Computed values

Within r²SCAN, the calcium copper silicide Ca3Cu4Si4 in Immm, no. 71 is found to have a volume-normalised absorption cross-section of a small spherical particle in water over 400–700 nm of 15 μm²/μm³ and a volume-normalised absorption cross-section of a small spherical particle in water over 700–1350 nm of 11 μm²/μm³. Within r²SCAN, TaMnIrPt in Pmmm is found to have a volume-normalised absorption cross-section of a small spherical particle in water over 400–700 nm of 7.8 μm²/μm³ and a volume-normalised absorption cross-section of a small spherical particle in water over 700–1350 nm of 4.3 μm²/μm³. HfCoNiGa in F-43m was studied in r²SCAN, where its volume-normalised absorption cross-section of a small spherical particle in water over 400–700 nm equals 12 μm²/μm³ and its volume-normalised absorption cross-section of a small spherical particle in water over 700–1350 nm equals 3.1 μm²/μm³. Within r²SCAN, Ca3Ag2Zn9 intermetallic in Immm, no. 71 is found to have a volume-normalised absorption cross-section of a small spherical particle in water over 400–700 nm of 19 μm²/μm³ and a volume-normalised absorption cross-section of a small spherical particle in water over 700–1350 nm of 3.3 μm²/μm³. ScZr4Ti in C2/c was studied in r²SCAN, where its volume-normalised absorption cross-section of a small spherical particle in water over 400–700 nm equals 13 μm²/μm³ and its volume-normalised absorption cross-section of a small spherical particle in water over 700–1350 nm equals 4.1 μm²/μm³. ZnGaAl2 in P4/mmm was studied in r²SCAN, where its volume-normalised absorption cross-section of a small spherical particle in water over 400–700 nm equals 2.8 μm²/μm³ and its volume-normalised absorption cross-section of a small spherical particle in water over 700–1350 nm equals 1.2 μm²/μm³. Within r²SCAN, La3ScNi8 in R3m is found to have a volume-normalised absorption cross-section of a small spherical particle in water over 400–700 nm of 12 μm²/μm³ and a volume-normalised absorption cross-section of a small spherical particle in water over 700–1350 nm of 4.0 μm²/μm³. Within r²SCAN, the palladium tin antimonide Pd8Sn2Sb in C2/m, no. 12 is found to have a volume-normalised absorption cross-section of a small spherical particle in water over 400–700 nm of 22 μm²/μm³ and a volume-normalised absorption cross-section of a small spherical particle in water over 700–1350 nm of 6.1 μm²/μm³. Within r²SCAN, Sr2Zn3In4Al intermetallic in P-4m2, no. 115 is found to have a volume-normalised absorption cross-section of a small spherical particle in water over 400–700 nm of 12 μm²/μm³ and a volume-normalised absorption cross-section of a small spherical particle in water over 700–1350 nm of 6.4 μm²/μm³. Bi2 Ge2 Pd1 Pt7 in I4/mmm, no. 139 was studied in r²SCAN, where its volume-normalised absorption cross-section of a small spherical particle in water over 400–700 nm equals 15 μm²/μm³ and its volume-normalised absorption cross-section of a small spherical particle in water over 700–1350 nm equals 3.2 μm²/μm³. Within r²SCAN, Pt5CuZn6 intermetallic in Cmmm, no. 65 is found to have a volume-normalised absorption cross-section of a small spherical particle in water over 400–700 nm of 22 μm²/μm³ and a volume-normalised absorption cross-section of a small spherical particle in water over 700–1350 nm of 4.8 μm²/μm³. Mg3NiPd2Ga3 intermetallic in P-62m, no. 189 was studied in r²SCAN, where its volume-normalised absorption cross-section of a small spherical particle in water over 400–700 nm equals 19 μm²/μm³ and its volume-normalised absorption cross-section of a small spherical particle in water over 700–1350 nm equals 3.2 μm²/μm³. Au4In3Sn intermetallic in I4/mmm, no. 139 was studied in r²SCAN, where its volume-normalised absorption cross-section of a small spherical particle in water over 400–700 nm equals 6.6 μm²/μm³ and its volume-normalised absorption cross-section of a small spherical particle in water over 700–1350 nm equals 2.1 μm²/μm³. Within r²SCAN, Sc2Au2Zn15 in R-3m is found to have a volume-normalised absorption cross-section of a small spherical particle in water over 400–700 nm of 12 μm²/μm³ and a volume-normalised absorption cross-section of a small spherical particle in water over 700–1350 nm of 4.9 μm²/μm³. AuZn3 intermetallic in P6_3/mmc, no. 194 was studied in r²SCAN, where its volume-normalised absorption cross-section of a small spherical particle in water over 400–700 nm equals 8.7 μm²/μm³ and its volume-normalised absorption cross-section of a small spherical particle in water over 700–1350 nm equals 4.0 μm²/μm³. MgZrPd2Ga2 intermetallic in P-3m1, no. 164 was studied in r²SCAN, where its volume-normalised absorption cross-section of a small spherical particle in water over 400–700 nm equals 17 μm²/μm³ and its volume-normalised absorption cross-section of a small spherical particle in water over 700–1350 nm equals 8.4 μm²/μm³. Pt7Ag6 intermetallic in R-3m, no. 166 was studied in r²SCAN, where its volume-normalised absorption cross-section of a small spherical particle in water over 400–700 nm equals 19 μm²/μm³ and its volume-normalised absorption cross-section of a small spherical particle in water over 700–1350 nm equals 3.5 μm²/μm³. Ca3Rh2As3 in Cmcm was studied in r²SCAN, where its volume-normalised absorption cross-section of a small spherical particle in water over 400–700 nm equals 22 μm²/μm³ and its volume-normalised absorption cross-section of a small spherical particle in water over 700–1350 nm equals 7.6 μm²/μm³. MgZrIrPt in F-43m was studied in r²SCAN, where its volume-normalised absorption cross-section of a small spherical particle in water over 400–700 nm equals 19 μm²/μm³ and its volume-normalised absorption cross-section of a small spherical particle in water over 700–1350 nm equals 6.2 μm²/μm³. the magnesium ruthenium antimonide MgRuSb in Pnma, no. 62 was studied in r²SCAN, where its volume-normalised absorption cross-section of a small spherical particle in water over 400–700 nm equals 14 μm²/μm³ and its volume-normalised absorption cross-section of a small spherical particle in water over 700–1350 nm equals 4.9 μm²/μm³. MgPdAuIn in F-43m was studied in r²SCAN, where its volume-normalised absorption cross-section of a small spherical particle in water over 400–700 nm equals 23 μm²/μm³ and its volume-normalised absorption cross-section of a small spherical particle in water over 700–1350 nm equals 1.9 μm²/μm³. CoNi2Pt intermetallic in I4/mmm, no. 139 was studied in r²SCAN, where its volume-normalised absorption cross-section of a small spherical particle in water over 400–700 nm equals 11 μm²/μm³ and its volume-normalised absorption cross-section of a small spherical particle in water over 700–1350 nm equals 3.7 μm²/μm³. Within r²SCAN, Pd2AgBi2 intermetallic in Immm, no. 71 is found to have a volume-normalised absorption cross-section of a small spherical particle in water over 400–700 nm of 15 μm²/μm³ and a volume-normalised absorption cross-section of a small spherical particle in water over 700–1350 nm of 4.0 μm²/μm³. Within r²SCAN, Ag4Al intermetallic in I4/m, no. 87 is found to have a volume-normalised absorption cross-section of a small spherical particle in water over 400–700 nm of 27 μm²/μm³ and a volume-normalised absorption cross-section of a small spherical particle in water over 700–1350 nm of 0.87 μm²/μm³. Within r²SCAN, SrAuGa4 intermetallic in Cmcm, no. 63 is found to have a volume-normalised absorption cross-section of a small spherical particle in water over 400–700 nm of 13 μm²/μm³ and a volume-normalised absorption cross-section of a small spherical particle in water over 700–1350 nm of 3.0 μm²/μm³. Within r²SCAN, Sc2CoNi intermetallic in Fm-3m, no. 225 is found to have a volume-normalised absorption cross-section of a small spherical particle in water over 400–700 nm of 17 μm²/μm³ and a volume-normalised absorption cross-section of a small spherical particle in water over 700–1350 nm of 7.2 μm²/μm³. Within r²SCAN, LaRh2Al2 intermetallic in P4/nmm, no. 129 is found to have a volume-normalised absorption cross-section of a small spherical particle in water over 400–700 nm of 16 μm²/μm³ and a volume-normalised absorption cross-section of a small spherical particle in water over 700–1350 nm of 5.5 μm²/μm³. Within r²SCAN, the lithium praseodymium germanide Li8Pr7Ge10 in Cmmm, no. 65 is found to have a volume-normalised absorption cross-section of a small spherical particle in water over 400–700 nm of 13 μm²/μm³ and a volume-normalised absorption cross-section of a small spherical particle in water over 700–1350 nm of 5.6 μm²/μm³. As1 C1 Hf1 Ta1 in P-6m2, no. 187 was studied in r²SCAN, where its volume-normalised absorption cross-section of a small spherical particle in water over 400–700 nm equals 15 μm²/μm³ and its volume-normalised absorption cross-section of a small spherical particle in water over 700–1350 nm equals 4.2 μm²/μm³. Within r²SCAN, La2NiCu3Ga4 in P-4m2 is found to have a volume-normalised absorption cross-section of a small spherical particle in water over 400–700 nm of 23 μm²/μm³ and a volume-normalised absorption cross-section of a small spherical particle in water over 700–1350 nm of 5.6 μm²/μm³. CaMgAu5 intermetallic in I-4m2, no. 119 was studied in r²SCAN, where its volume-normalised absorption cross-section of a small spherical particle in water over 400–700 nm equals 26 μm²/μm³ and its volume-normalised absorption cross-section of a small spherical particle in water over 700–1350 nm equals 4.1 μm²/μm³. Bi1 Ca2 Ge2 in P4/mbm, no. 127 was studied in r2SCAN+rVV10, where its volume-normalised absorption cross-section of a small spherical particle in water over 400–700 nm equals 12 μm²/μm³ and its volume-normalised absorption cross-section of a small spherical particle in water over 700–1350 nm equals 8.5 μm²/μm³.